compound & symmetry & system & theory & remark & result \\
\hline
Au2 Ca1 P1 & #8 & - & r2SCAN & - & lowest optical phonon at the zone centre (negative if imaginary) 52.33 cm⁻¹ \\
In1 Sb3 Se3 Te3 & #6 & - & r2SCAN+rVV10 & - & computed band gap 0.3 eV \\
Ag1 Cu8 & #139 & - & PBEsol & - & lowest optical phonon at the zone centre (negative if imaginary) 122.5 cm⁻¹ \\
O4 Sc1 Ta1 & #15 & -2.4% biaxial strain in the (001) plane & HSE06 & - & lattice constant a 6.594 Å; lattice constant b 10.38 Å; lattice constant c 4.942 Å; density 7.481 g/cm³; mean distance to the nearest neighbour 1.933 Å; shortest distance from Sc to its first shell of neighbours 2.105 Å \\
ZnO2 & Pa-3 & +2% biaxial strain in the (001) plane & AM05 & - & lowest optical phonon at the zone centre (negative if imaginary) 125.9 cm⁻¹ \\
ordered In0.75Ga0.25Se0.75S0.25 & #8 & at 2 GPa & HSE06+D3(BJ) & - & lowest optical phonon at the zone centre (negative if imaginary) 45.70 cm⁻¹ \\
Ca1 Cs2 Mg1 P2 & #115 & - & PET-MAD-S 1.6 (machine-learned potential) & - & lowest optical phonon at the zone centre (negative if imaginary) 57.08 cm⁻¹; mean lattice thermal conductivity at 300 K 1.764 W/(m K); lattice thermal conductivity across the c axis at 300 K 2.135 W/(m K); lattice thermal conductivity along the c axis at 300 K 1.023 W/(m K); mean lattice thermal conductivity at 300 K with a single isotope of each element 1.778 W/(m K) \\
Co4 Ga1 Mo1 Rh2 & #123 & - & SevenNet-l3i5 (machine-learned potential) & - & energy of formation -0.1 eV/atom \\
perovskite KTaO3 & - & +3.6% shear strain between [001] and [110] & PBEsol & doubtful: two programs disagree under PBEsol & lowest optical phonon at the zone centre (negative if imaginary) 29.47 cm⁻¹ \\
La6 O1 S1 Te4 & #12 & - & r2SCAN & - & density of states within about 0.4 eV of the Fermi level 0.573 states/eV per atom \\
LaInAl2N4 & I-4 & - & r2SCAN & - & bulk modulus 138 GPa \\
Al2 Mg2 S3 Te2 & #164 & at 3 GPa & HSE06+BSE & - & refractive index at 589 nm with excitons 2.795 \\